Computed values

At the r2SCAN level, a self-localized hole in KPt2S3 (R-3m) (remark: no self-trapped carrier was found) shows a trapping energy of 0.00 eV.
At the r2SCAN+rVV10 level, a self-trapped hole in Cu2CdSnTe3S (Cm) (remark: no self-trapped carrier was found) shows a trapping energy of 0.00 eV.
At the r2SCAN+rVV10 level, electron self-trapping in orthorhombic SiP2 (Pbam) (remark: no self-trapped carrier was found) shows a trapping energy of 0.00 eV.
According to r2SCAN, electron self-trapping in Mg2C (Fm-3m) (remark: no self-trapped carrier was found) has a trapping energy of 0.00 eV.
According to r2SCAN, a self-trapped hole in PtS (P42/mmc) (remark: no self-trapped carrier was found) has a trapping energy of 0.00 eV.
At the r2SCAN+rVV10 level, a self-trapped electron in CaMg2Bi2 (P-3m1) (remark: no self-trapped carrier was found) shows a trapping energy of 0.00 eV.
At the r2SCAN+rVV10 level, a self-trapped hole in C16H14N4O6 (P21/c) shows a trapping energy of 0.54 eV, a level above valence band of 1.12 eV, a distortion energy of 0.58 eV and a hopping barrier of 0.54 eV.
According to r2SCAN+rVV10, a self-trapped hole in LiNbCl6 (R-3) (remark: The perfect crystal gains by a distortion that a defect or a carrier set off in another calculation, so it is probably unstable at 0 K, and these numbers are for the undistorted form) has a trapping energy of 0.72 eV, a level above valence band of 2.06 eV and a distortion energy of 1.34 eV.
According to r2SCAN, electron self-trapping in MgMoO4·H2O (P-1) has a trapping energy of 1.00 eV, a level below conduction band of 2.17 eV, a distortion energy of 1.17 eV and a hopping barrier of 0.39 eV.
According to r2SCAN, electron self-trapping in Ca2Ta2O7 (C2/m) has a trapping energy of 0.74 eV, a level below conduction band of 1.79 eV, a distortion energy of 1.05 eV and a hopping barrier of 0.08 eV.
According to r2SCAN, a self-trapped hole in CaSnO3 (Pnma) has a trapping energy of 0.58 eV, a level above valence band of 1.68 eV, a distortion energy of 1.10 eV and a hopping barrier of 0.07 eV.
At the r2SCAN level, a self-trapped hole in Pb4ZrTi3O12 (I4mm) (remark: no self-trapped carrier was found) shows a trapping energy of 0.00 eV.
At the r2SCAN+rVV10 level, a self-localized hole in AgHg2AlTe4 (I-42m) (remark: no self-trapped carrier was found) shows a trapping energy of 0.00 eV.
According to r2SCAN, a self-trapped electron in Ca2SnO4 (Imma) (remark: no self-trapped carrier was found) has a trapping energy of 0.00 eV.
At the r2SCAN+rVV10 level, a self-trapped electron in Mg3HgSe4 (P-43m) (remark: no self-trapped carrier was found) shows a trapping energy of 0.00 eV.
At the r2SCAN level, a self-localized hole in AgNiSbS3 (P212121) (remark: no self-trapped carrier was found) shows a trapping energy of 0.00 eV.
According to r2SCAN+rVV10, a self-trapped hole in Ba2SeS (R-3m) (remark: no self-trapped carrier was found) has a trapping energy of 0.00 eV.
According to r2SCAN+rVV10, a self-localized hole in chalcopyrite AgGaTe2 (remark: no self-trapped carrier was found) has a trapping energy of 0.00 eV.
At the r2SCAN level, electron self-trapping in Ba3NF3 (P21/m) (remark: no self-trapped carrier was found) shows a trapping energy of 0.00 eV.
According to r2SCAN, a self-localized hole in ZnZrNb2O8 (P2) has a trapping energy of 0.71 eV, a level above valence band of 1.86 eV, a distortion energy of 1.15 eV and a hopping barrier of 0.41 eV.
At the r2SCAN level, a self-localized hole in SrHg2O2Cl2 (P21/c) shows a trapping energy of 0.36 eV, a level above valence band of 1.17 eV, a distortion energy of 0.81 eV and a hopping barrier of 0.15 eV.
At the r2SCAN level, a self-trapped electron in ScInO3 (R-3) (remark: no self-trapped carrier was found) shows a trapping energy of 0.00 eV.
According to r2SCAN, electron self-trapping in In7GeIrO8 (F-43m) (remark: no self-trapped carrier was found) has a trapping energy of 0.00 eV.
At the r2SCAN+rVV10 level, electron self-trapping in β-ThCl4 shows a trapping energy of 0.61 eV, a level below conduction band of 1.33 eV, a distortion energy of 0.72 eV and a hopping barrier of 0.18 eV.
At the r2SCAN level, a self-localized hole in BaSi4O9 (P321) shows a trapping energy of 0.83 eV, a level above valence band of 2.32 eV and a distortion energy of 1.49 eV.
At the r2SCAN+rVV10 level, a self-localized hole in Cd4Te3S (Pmm2) (remark: no self-trapped carrier was found) shows a trapping energy of 0.00 eV.
At the r2SCAN+rVV10 level, a self-trapped electron in wurtzite InSb (P63mc) (remark: no self-trapped carrier was found) shows a trapping energy of 0.00 eV.
According to r2SCAN+rVV10, electron self-trapping in Ba2CaBi2 (Cmc21) (remark: no self-trapped carrier was found) has a trapping energy of 0.00 eV.
According to r2SCAN, a self-localized hole in Ag2MgSiSe3S (Cm) (remark: no self-trapped carrier was found) has a trapping energy of 0.00 eV.
At the r2SCAN level, electron self-trapping in CaBi2O4 (C2/c) (remark: no self-trapped carrier was found) shows a trapping energy of 0.00 eV.
According to r2SCAN, a self-localized hole in Sc2(CN2)3 (R-3c) has a trapping energy of 0.42 eV, a level above valence band of 1.06 eV and a distortion energy of 0.64 eV.
At the r2SCAN+rVV10 level, a self-localized hole in C16H10Cl4O6Zn (P-1) shows a trapping energy of 0.21 eV, a level above valence band of 0.52 eV, a distortion energy of 0.31 eV and a hopping barrier of 0.21 eV.